Calculated properties

r2SCAN+rVV10 on rev-vdW-DF2 geometries run on pristine (0001) facet of Ti, ordered monolayer of the phosphonic acid C4H11O3P (R-PO(OH)2 → RPO3H* + ½ H2, R = butyl), 3.37 molecules per square nanometre, with 1 in the computational cell (remark: this kind of calculation missed its lab check; r2SCAN+rVV10's magnetism here may be an artefact; such changes were mostly too negative; a packing that reacted further is lower, so the layer may not last; without spin, though the layer may be magnetic) finished: work function change upon coating = -2.14 eV
rev-vdW-DF2 run on hydroxylated rutile SnO2(110), with 4.7 terminal OH and 4.7 bridging OH per nm², ordered monolayer of the silanetriol C8H20O3Si (O-H* + R-Si(OH)3 → O-Si(OH)2R* + H2O, R = octyl), 3.11 molecules per square nanometre, with 2 in the computational cell (remark: this kind of calculation missed its lab check; sensitive to the slab's thickness; such changes were mostly too negative; the silanes aren't cross-linked) finished: surface-dipole contribution to the work function change on coating (vacuum-level step, no band bending) = 0.21 eV
r2SCAN+rVV10 on rev-vdW-DF2 geometries run on bare CoSi2(111), ending in a Si-Co-Si trilayer, ordered monolayer of the thiol C4H10S (R-SH → RS* + ½ H2, R = butyl), 3.28 molecules per square nanometre, with 2 in the computational cell (remark: this kind of calculation missed its lab check; such changes were mostly too negative) finished: work function change upon coating = -1.62 eV
r2SCAN+rVV10 on rev-vdW-DF2 geometries run on pristine (0001) facet of Co, ordered monolayer of the carboxylic acid C13H23F3O2 (R-COOH → RCOO* + ½ H2, R = 12,12,12-trifluorododecyl), 3.81 molecules per square nanometre, with 1 in the computational cell (remark: this kind of calculation missed its lab check; such changes were mostly too negative) finished: work function change upon coating = -0.65 eV